DFT results

- InGa<sub>4</sub>Sb<sub>5</sub> [Imm2, orthorhombic]: evGW0@r²SCAN (remark: doubtful) 589 nm refractive index 4.529, k at 589 nm 0.584
- MoGe2 [P6222]: DFT (PBEsol) (remark: doubtful: two programs disagree under PBEsol) 589 nm refractive index 4.969